Calculated properties

When SiCl2 adsorbed on Si-terminated Mo3Si(110) precovered with 14.8 F per nm² (1.35 nm² cell) is calculated with rev-vdW-DF2 (remark: the surface itself rearranges; the layer rearranges into a lower form than its reference; the layer has a lower arrangement that the search missed; may include a further rebuilding of the surface), the shortest interfacial Si–Mo bond, adsorbate Si to surface Mo is 2.45 Å, the d_min(Si_ads-Si_surf) is 2.92 Å and the d(Cl–Si) in the adsorbate is 2.05 Å.